Computed values

SevenNet-l3i5 (machine-learned potential) predicts that rhombohedral Ta7Cr (space group R-3m, no. 166) has a bulk modulus B of 200 GPa.